DFT results

DFT-r2SCAN gives the bcc W(110) / 4 atomic planes of Mo2N (fcc metal with ordered N in half of its octahedral holes)(001) / bcc W(110) junction (films in order from the bottom, supercell of 8/3/8 surface cells, strained ≤ 2.7% to match, close-packed rows of each film at 8° then 8° to those of the film below) (remark: an idealized interface; a layer is distorted or partly rebuilt) an interlayer spacing between the lower W and the Mo₂N of 2.25 Å, a minimum W-N distance at the interface between the lower W and the Mo₂N of 2.13 Å and a minimum W-Mo distance at the interface between the lower W and the Mo₂N of 2.50 Å.